Computed values

O vacancy near the interface of SiO$_{2}$ with the polar basal-plane faces of 4H-SiC, model 3, 2.3 Å into the amorphous SiO2 from interface 2, the C face, (000-1), of 4H-SiC against SiO2, at a site bonded to 2 Si
functional: HSE06
remark: one site in one model
net spin polarization N↑ − N↓ in charge state 0: 0.00 μ_B
d$_{min}$(Si–Si) across the vacancy, q = 0: 2.43 Å